DFT results

Compound & Symmetry & Method & Lightness (L*) & a* coordinate in CIELAB color space & b* & C* (CIELAB color) \\
\hline
hexagonal CaGaSn intermetallic & P6$_3$/mmc, #194 & r2SCAN meta-GGA & 81 & 1 & 0.00 & 1 \\
cubic CaMgAgZn intermetallic & F$\bar{4}$3m, #216 & r2SCAN meta-GGA & 93 & -4 & 15 & 15 \\
monoclinic Pd$_8$GeAs$_2$ & C2/m, #12 & r2SCAN meta-GGA & 78 & 1 & 5 & 5 \\
orthorhombic Nb$_{12}$InAl$_3$ intermetallic & Pmmm, #47 & r2SCAN meta-GGA & 81 & 2 & 2 & 3 \\
Ta2C & Pnma & r2SCAN meta-GGA & 77 & 1 & 3 & 3 \\
tetragonal CoGaGe (cobalt gallium germanide) & P4/nmm, #129 & r2SCAN meta-GGA & 71 & 0.00 & 0.00 & 1 \\
monoclinic Ca$_4$Ni$_2$RhC$_5$ (calcium nickel rhodium carbide) & C2/m, #12 & r2SCAN meta-GGA & 68 & 2 & 5 & 5 \\
tetragonal MgAu$_{14}$Zn intermetallic & P4/mmm, #123 & r2SCAN meta-GGA & 86 & 12 & 24 & 27 \\
Pd3PrS4 & Pm-3n & r2SCAN meta-GGA & 68 & 4 & 2 & 4 \\
monoclinic Sc$_2$Rh$_2$Ga$_3$Ge (scandium rhodium gallium germanide) & Cm, #8 & r2SCAN meta-GGA & 74 & 7 & 0.00 & 7 \\
cubic CrRh$_3$ intermetallic & Pm$\bar{3}$m, #221 & r2SCAN meta-GGA & 89 & 1 & 4 & 4 \\
orthorhombic Zn$_5$Ga$_2$Al intermetallic & Pbam, #55 & r2SCAN meta-GGA & 93 & -2 & -3 & 4 \\